Computed values

orthorhombic Ru6Al5Pb (space group Cmmm, No. 65) by SCAN (remark: doubtful: it includes the strain energy of another functional's geometry) → E_f -0.53 eV/atom